We ran r²SCAN+rVV10 with HSE06's edges on orthorhombic perovskite CaHfO3 and found that its r2SCAN+rVV10 Schottky barrier (E_CBM − E_F) against Al(001) using HSE06 band edges is 1.96 eV and its p-type Schottky barrier height with Al(001) (r2SCAN+rVV10, HSE06 band edges) is 4.21 eV.